Computed values

I* on Ni/Si-terminated NiSi(111) bearing 5.2 I* per nm², 1.16 nm² cell / r²SCAN+rVV10//rev-vdW-DF2 (remark: the same calculation in rev-vdW-DF2 missed its lab check on clean surfaces; the layer rearranges into a higher form than its reference, and a lower one may exist) / adsorption energy E_ads (negative = bound) -1.86 eV / ΔΔE_ads vs. clean surface (positive = weaker binding) 1.05 eV
gas-phase formation of Co(SiCl3)Cl and HCl from CoCl2 and SiHCl3 by silylation / ωB97M-V//ωB97X-D3(BJ) / quantum tunnelling correction factor at 100 °C from the Eckart model for the highest transition state 1 / quantum tunnelling correction factor at 200 °C from the Eckart model for the highest transition state 1 / quantum tunnelling correction factor at 300 °C from the Eckart model for the highest transition state 1 / quantum tunnelling correction factor at 400 °C from the Eckart model for the highest transition state 1
cubic La2O3 (space group Ia-3), interstitial F / hybrid DFT (HSE06) (remark: r2SCAN misplaces the host's 4f levels; a lower state may be missing; the guest may have taken a host atom's site; the host's gap may be too narrow; this method missed its lab check) / transition level ε(+/-) measured from the VBM 1.19 eV / transition level ε(+/-) measured down from the CBM 3.75 eV
freestanding (001) film of orthorhombic TiO2 (brookite, space group Pbca) with a thickness of 6 cation layers, indexed on a 9.2 × 5.4 × 5.1 Å cell, with 1 × (O replaced by 2 Cl) on each face per 50 Å² cell / one-shot HSE06 on r²SCAN+rVV10 orbitals and geometries (remark: not checked against measurements; one-shot gaps come out too wide in this compound; the k-mesh can miss a band edge) / electron affinity from the bulk CBM, averaged over both surfaces 4.98 eV
the reaction SiH3Cl* → SiH2Cl* + H* on Si-terminated TaSi2(10-12) precovered with 7.9 CH3 per nm², 1.53 nm² cell / rev-vdW-DF2 (remark: this method missed its lab check on clean surfaces' barriers; the layer has a lower arrangement that the search missed; the surface itself rearranges) / ΔEa,app (covered − clean), with gas-phase reference states 0.61 eV
bare Nb(110), ordered monolayer of the amine C12H27N (R-NH2 → RNH2*, R = dodecyl), 5.21 molecules per nm², 2 per cell / rev-vdW-DF2 (remark: not checked against measurements) / energy change per molecule on reaction of the gas with the uncoated surface (negative if energy is released) -1.80 eV / grafting energy per unit area from the vapour onto the ungrafted surface (negative = favourable) -9.4 eV/nm² / bare-surface work function Φ0 4.68 eV
wurtzite aluminum nitride (space group No. 186), defect pair of a Si substitutional on Al and a Ga substitutional on Al, charge -1, atom: N with 1 Si at 1.68 Å, 2 Al at 1.88 Å and 1 Ga at 2.18 Å, 1.7 Å from the defect / HSE06 ΔSCF on r²SCAN geometries (remark: such values missed their lab check) / N 1s core-level binding energy shift from the defect-free crystal -1.00 eV
reaction MoCp2Cl2* → Mo(cyclo[CCHCHCHCH])CpCl2* + H* on Mo(110) precovered with 9.1 CO per nm², 1.75 nm² cell / rev-vdW-DF2 / breaking C-H bond distance at the TS 1.50 angstrom / imaginary frequency of the transition state (magnitude, rigid slab) 1006 cm^-1 / Bader charge on the adsorbate in the transition state (net) -0.23 e / ΔZPE‡ (forward) -0.17 eV
Cu (copper) (space group No. 225), (100) cleavage with Y replacing Cu atoms at the fracture plane, 3.92 Y per nm² or 1 per 4 primitive cells of the plane, neutral cell, cut between atomic planes 1.79 Å apart, with Y on the relaxed surface after cleaving / DFT (r2SCAN) / Bader charge on Y 1.60 e / shortest Y-Cu interatomic distance 2.656 angstrom / Y height above the topmost host atom 0.79 angstrom
rs-AlN with 12.5 cation% Mg and 4.17 cation% W, stress-free, one quasi-random Al40Mg6W2N48 cell / DFT (r2SCAN) (remark: the same calculation in r2SCAN+rVV10 missed its lab check) / energy difference from the wurtzite phase, E − E_wurtzite 220.0 meV per formula unit
reaction Al(CH3CH(CH2)CH3)Cl* → AlCl* + CH3CH(CH2)CH3* on Al/Cu-terminated θ-CuAl2(101) / optB88-vdW//rev-vdW-DF2 (remark: the same calculation in rev-vdW-DF2 missed its lab check) / activation barrier relative to the adsorbed reactant 0.73 eV
rutile tin dioxide, defect pair of a N substitutional on O and a Ga substitutional on Sn, charge +4, C1 symmetry, atom: the defect's N, with 2 O as neighbours / DFT (r2SCAN) / O–N–O valence angle 115 °
single Ag adatom on Al(111) with both in-plane lattice constants reduced by 3% / transition-state theory on RPBE with r²SCAN+rVV10's prefactor (remark: not checked against measurements; only a scale, as the barrier is under 3 kT) / per-path rate constant for hopping in the lowest-barrier direction at 25 °C 1.2e+11 s⁻¹ / per-path rate constant for hopping in the lowest-barrier direction at 100 °C 1.9e+11 s⁻¹ / per-path rate constant for hopping in the lowest-barrier direction at 250 °C 3.3e+11 s⁻¹ / per-path rate constant for hopping in the lowest-barrier direction at 400 °C 4.5e+11 s⁻¹
zinc-blende gallium arsenide, Pd substitutional on Ga, net spin 2 μB at charge +1 and 3 μB at charge 0 / hybrid DFT (HSE06) (remark: the spin is unsure; from an extrapolated curve; such barriers missed their lab check, and real ones can be far lower) / classical hole capture barrier at charge 0 from the configuration coordinate diagram 0.00 eV
a free-standing (100) film of 6 cation layers cut from non-polar orthorhombic (Pbcn) HfO2, indexed on a 4.9 × 5.7 × 5.2 Å cell, with 1 × (O replaced by NH) on each face per 30 Å² cell / one-shot HSE06 on r²SCAN+rVV10 orbitals and geometries (remark: not checked against measurements; it may have no barrier to the lower form; only metastable) / surface formation energy (mean of both faces, relative to the crystal and free NH3 and H2O at 0 K) 2.65 J/m² / relative energy ΔE with the bulk m-phase (P21/c) and isolated NH3 and H2O at 0 K as reference states 882.8 meV per cation / substitution energy relative to the clean slab, per O replaced by NH, with NH3 as reactant and H2O as by-product (negative if exothermic) 1.292 eV
indium gallium oxide (amorphous, 3 In per 1 Ga), O atom (bonded to 3 In; 2.68 Å from the defect) at interstitial H (charge -1; as H on metal; nearest metals In at 1.8 Å, In at 2.1 Å, In at 2.3 Å, In at 2.8 Å and In at 3.5 Å) / DFT (r2SCAN) (remark: such values missed their lab check; a learned potential made the glass; usually not the lowest form at this charge; the sign means little, as η is near 1) / C_Q(¹⁷O) -1.88 MHz / asymmetry parameter η of the electric field gradient tensor 0.91